We ran HSE06 on interstitial O near the interface of amorphous SiO2 on amorphous InGaZnO4 (model 2) (6.3 Å into the amorphous InGaZnO4 from interface 2, bonded to 1 Ga + 1 In + 1 Zn at charge +2, bonded to 1 Ga + 1 In + 1 Zn at charge -2) (remark: one site in one model; the glass itself may hold the carrier; this method missed its lab check) and found that its transition level above valence band of amorphous InGaZnO4 (+2/+1) is 0.84 eV, its transition level below conduction band of amorphous InGaZnO4 (+2/+1) is 1.78 eV, its transition level above valence band of amorphous SiO2 (+2/+1) is 1.60 eV and its transition level below conduction band of amorphous SiO2 (+2/+1) is 5.87 eV.